Computed values

TiN(001) on top of rock salt-type KCl(110) was studied in r²SCAN+rVV10, where its interfacial distance equals 2.84 angstrom.
Within dielectric-dependent PBE0, amorphous Al0.5Ga0.5O1.29N0.14 on Si (remark: a learned potential made the glass; this method failed its lab check) is found to have a calculated band gap of the dielectric of 5.318 eV.